Calculated properties

| compound | symmetry | case | method | remark | result |
|---|---|---|---|---|---|
| aqueous-phase scission of the Si–Si bond in SiH3-SiH3 (a molecular model of silicon) by HF | - | 4 further explicit waters, etchant at 1 mol/L, associative path | r2SCAN-D4/SMD//B3LYP-D4 | this method missed its lab check; a structure keeps a stray imaginary mode | largest free energy barrier at 25 °C measured from the reactants or any preceding minimum 97.7 kJ mol⁻¹; log10(k_Eyring/s⁻¹) per bond at 25 °C with 1 mol/L etchant -4.3 |
| monoclinic HfO2 | P21/c | Lu on Hf's site next to Sn on Hf's site, charge 0, spin 1/2, about C1 symmetry, nucleus: O with 3 Hf at 2.05 to 2.13 Å, 2.76 Å from the atom with the most spin | r2SCAN on HSE06 geometries | in a test radical the isotropic part was over 25% off the all-electron value | isotropic part of the ¹⁷O hyperfine tensor -4.42 MHz; anisotropic ¹⁷O hyperfine coupling constant b (A∥ = a + 2b) -5.14 MHz |
| RuAl | Pm-3m | germanium atoms randomly occupying aluminum lattice sites, 11.8 per 100 lattice sites, or 24% of the Al sites, atoms at rest, averaged over directions | LDA + Kubo-Greenwood on PBEsol geometries | - | residual electrical resistivity 4.0 uOhm cm; residual resistivity per unit defect concentration 0.34 μΩ cm per % of sites |
| a-GaZnO (Ga:Zn = 1:1) | - | O atom (neighbours Ga at 1.81 Å (which has 4 O), Ga at 1.81 Å (4 O), Zn at 2.07 Å (4 O); 3.29 Å from the defect) at an O vacancy (charge +2; the missing O was bonded to 2 Ga and 1 Zn; nearest metals Ga at 1.6 Å, Ga at 2.0 Å, Zn at 2.0 Å, Zn at 3.0 Å and Zn at 3.4 Å) | r2SCAN with a full core hole | such values missed their lab check; a learned potential made the glass; includes a lasting rearrangement of the glass | chemical shift of the O K absorption edge onset vs. the same atom with the defect absent -0.08 eV; O K-edge absorption centroid shift relative to the same atom without the defect 0.38 eV |
| amorphous 5:1:3 indium-gallium-zinc oxide | - | O atom (neighbours Ga at 1.88 Å (which has 4 O), Zn at 1.89 Å (3 O), Zn at 1.93 Å (4 O); 2.51 Å from the defect) at an O vacancy holding one H (charge -1; as H on metal; the missing O was bonded to 2 In and 2 Zn; nearest metals In at 1.7 Å, In at 2.0 Å, Zn at 2.3 Å, Zn at 2.9 Å and Ga at 3.6 Å) | LAK ΔSCF on r2SCAN geometries | not checked against measurements; a learned potential made the glass; it may ionize in a larger cell; metals trap two of the electrons, and in HSE06 such forms are almost never as stable as charge +1; without the cell's charged background, about 0.2 eV higher per unit of positive charge | O 1s XPS binding energy shift vs. the mean over O atoms in the defect-free film -0.24 eV |
| the aqueous cleavage of the Y-O bond of Y(OH)F(H2O)-OY(OH)2(H2O) (a cluster model of Y2O3) by HF with H3O⁺ | - | 3 further explicit waters, etchant at 1 mol/L, its parts already together, an alternative to the lowest path found, a path on which the metal first binds the new group | ωB97M-V/C-PCM//B3LYP-D4 | this method missed its lab check; the metal has fewer neighbors than in many solids, so may react far more easily than its film; the metal may hold too few waters; ωB97M-V's barriers on metals are below measured ones; forms with a further bridge, which can be much lower, were left out | largest free energy barrier at 25 °C measured from the reactants or any preceding minimum 80.6 kJ mol⁻¹ |
| hydroxylated α-cristobalite SiO2(101) (single silanols, 4.9 OH/nm²) | - | band of the Si-O stretch of O bonded to Hf and Si (mixed with the Hf-O stretch of O bonded to Hf and Si; motion of the slab's own bonds; one mode per cell) at the reacting site after the step O-Hf(C5H5)(OH)2* + H2O → O-Hf(OH)3* + CpH (earlier: HfCp(NMe2)3 binds at O-H and loses NMe2 as HNMe2, then H2O replaces the grafted group's NMe2 with OH, releasing HNMe2 (twice)), 1.6 nm² cell | rev-vdW-DF2 | not checked against measurements; the product may have lower forms | infrared band strength per cell for out-of-plane polarisation 200 km/mol |
| W | Im-3m | niobium atoms randomly occupying tungsten lattice sites, 6.0 per 100 lattice sites, atoms at rest, averaged over directions | LDA + Kubo-Greenwood on PBEsol geometries | the extrapolation to zero broadening is over 20% unsure; spin-orbit coupling, which is left out, would probably raise it | residual electrical resistivity 1.5 uOhm cm; residual resistivity per unit defect concentration 0.25 μΩ cm per % of sites |